Ir(211) with adsorbed cyclo-C(CHCH3)CHCHCHCH; rev-vdW-DF2; shortest bond from adsorbate C to surface Ir: 2.11 Å; longest C-C bond length within the adsorbate: 1.51 Å